Compound & Space group & System & Functional & Remark & Energy relative to the P213 phase [meV per atom] \\
\hline
hexagonal O2 Si1 & P6₂22 & - & r²SCAN+rVV10 & - & -5.57 \\
RuSi & F-43m & - & LDA & doubtful: it includes the strain energy of another functional's geometry & 1067 \\
cubic Co1 Si1 & F-43m & - & GGA-PBE & doubtful: it includes the strain energy of another functional's geometry & 976.1 \\
hexagonal Os1 Si1 & P6₃/mmc & initially wurtzite & r²SCAN & doubtful: it includes the strain energy of another functional's geometry & 798.9 \\
B2 FeSi & - & - & PET-OMat-S (machine-learned potential) & - & 21.43 \\
cubic Ni1 Si1 & F-43m & - & MACE-MPA-0 (machine-learned potential) & - & 729.6 \\
hexagonal Mn1 Si1 & P6₃/mmc & initially wurtzite & optB88-vdW & doubtful: it includes the strain energy of another functional's geometry & 647.0 \\
hexagonal Co1 Ge1 & P6₃/mmc & - & SevenNet-l3i5 (machine-learned potential) & - & 502.6 \\
orthorhombic Pt1 Si1 & Pmmn & - & MACE-MPA-0 (machine-learned potential) & - & -145.8 \\